Silicon-site gallium in ordered PtGe₀.₅Si₀.₅ (P2₁/m) (1 out of 8) was studied in PET-OMat-S (machine-learned potential), where its ΔE_sub equals -0.1 eV.

Tungsten-site indium (site 1 of 2) in NbW₂MoS₈ (P3m1) (1 out of 6) was studied in r2SCAN+rVV10 (remark: doubtful: it includes the strain energy of another functional's geometry), where its ΔE_sub equals 4.4 eV.